Simulation summary

ordered Sn$_{0.5}$Ge$_{0.5}$O$_2$ (Cmmm), (100) in-plane biaxial strain of +2.4%, no out-of-plane cell relaxation by vdW-DF-C09 (remark: doubtful: the gap is so narrow that the bands may be inverted) => electron effective mass 0.13 mₑ
Ta$_3$TiO$_8$ (I$\bar{4}$2m) by HSE => net magnetic moment μ 0.25 μB/atom